Calculated properties

rVV10 predicts that Sc substituting for Hf (site 2 of 4) in Hf4S5Se3 in P3m1 (1 in 12) has a ΔE_sub of 0.17 eV.
MS0 gives Ra2YOsO6 in Fm-3m (remark: not the ground state) a largest local magnetic moment (spin contribution) of 2.069 μ_B.
DFT (PBEsol) predicts that Nb4GaGe in P4/mcc has a lowest optical phonon frequency at Γ (imaginary shown as negative) of 107.8 1/cm.
DFT (PBEsol) predicts that MgTaRuIr in F-43m has a longitudinal sound velocity v_l (polycrystalline) of 5.375 km/s, a polycrystalline shear wave velocity of 3.005 km/s and a Debye temperature (elastic) of 404.1 K.
DFT (PBEsol) predicts that TlO3Br in R3m, No. 160 has a directionally averaged hole effective mass (harmonic mean) of 1.343 m_0.
DFT (PBEsol) predicts that Pd2AuSn4 in R-3m, No. 166 has a mean atomic volume of 21.6 Å^3/atom.
r2SCAN meta-GGA gives CsNiI3(10-10) surface in P63/mmc, No. 194 (slab thickness = 6.8 Å) (remark: not the ground state) an ionization potential of 4.97 eV.
r2SCAN meta-GGA predicts that Ta substituting for Nb in La2NbO5 in I4/m (1 in 4) has a ΔE_sub of -0.49 eV.
r2SCAN meta-GGA gives the neutral point defect Ir_Si in Ir3NiSi2 in P-4m2, No. 115 (24 atoms per supercell, pure elements as reference) a defect formation energy of 3.61 eV.
r2SCAN meta-GGA gives Cs2HgTe2 in Ibam, No. 72 (remark: doubtful) an electron band mass of 1.36 m_0.
r2SCAN meta-GGA gives the point defect Bi_Mo (site 3 of 3) in Mo7CrN8 in P3m1, No. 156 (1 in every 14 substituted) a length of lattice vector a of 5.807 angstrom, a length of lattice vector c of 5.663 angstrom, an average distance from the impurity site to the 6 nearest atoms of 2.409 angstrom and a change in average atomic volume of 5.200 %.
TM predicts that the point defect F_O (site 1 of 7) in Al2Ti2GeO9 in C2/m, No. 12 (1 in every 18 substituted) has a total spin magnetic moment of the cell of 1 μ_B and a largest local magnetic moment (spin contribution) of 0.387 μ_B.
DFT (PBEsol) gives the point defect Mn_Ti (site 6 of 6) in Ti2CN in P3m1, No. 156 (1 in every 24 substituted) a density of electronic states g(E) within roughly 0.4 eV on either side of the Fermi level of 0.310 states/eV per atom, a spin polarisation near the Fermi level of -5.07 %, a total spin magnetic moment of the cell of 0.992 μ_B and a largest local magnetic moment (spin contribution) of 1.057 μ_B.
optB88-vdW predicts that the point defect Se_Cl (2-fold site) in TaOCl2Br in C2/m, No. 12 (1 in every 12 substituted) (remark: doubtful: it includes the strain energy of another functional's geometry) has a ΔE_sub of 2.56 eV.
EV93 predicts that B4PAs2Sb(010) surface in Cm, No. 8 (slab thickness = 5.1 Å) has a work function of 5.11 eV.
r2SCAN+rVV10+SOC predicts that the (100) surface of Ba2MgAsSb in Cmc21 (9.5 Å film) (remark: doubtful: it includes the strain energy of another functional's geometry) has a surface energy γ of 0.82 J/m^2.
r2SCAN meta-GGA gives LaNiIn(10-10) surface in P-62m, No. 189 (slab thickness = 12.8 Å) a surface energy γ of 1.14 J/m^2.
r2SCAN meta-GGA predicts that Ca2TiGeO6 in I4/m has a computed band-gap energy of 3.41 eV.
r2SCAN meta-GGA gives the (100) surface of MoNiSi in Pnma (8.9 Å film) a surface energy γ of 3.02 J/m^2.
HSE06 hybrid DFT gives In2Ga3P4As in Cm, No. 8 a formation energy from the elements of -0.41 eV per atom.
r2SCAN meta-GGA gives the point defect Pd_Si (site 1 of 4) in 8H-carborundum (x_Pd = 12.5%) (remark: doubtful) a total spin magnetic moment of the cell of 0.420 μ_B and a largest local magnetic moment (spin contribution) of 0.123 μ_B.
r2SCAN meta-GGA predicts that the (100) surface of Ni3Cu2Al5 in Cmmm (8.1 Å film) has a work function of 4.77 eV.
DFT (PBEsol) gives RbMgSb(100) surface in P4/nmm, No. 129 (slab thickness = 17.0 Å) a surface energy γ of 0.45 J/m^2.
MS-PBEl predicts that the point defect Bi_Si (9-fold site) in pentatantalum trisilicide (Ta5Si3) in Fmmm, No. 69 (1 in every 12 substituted) has a density of electronic states g(E) within roughly 0.4 eV on either side of the Fermi level of 0.406 states/eV per atom.